DFT results

DFT (r2SCAN) predicts that WV2Re2Al (space group Pm) (2 + 2 superlattice) has a Re–neighbour distance averaged over the 6 closest atoms of 2.526 Å and a V–neighbour distance averaged over the 6 closest atoms of 2.482 Å.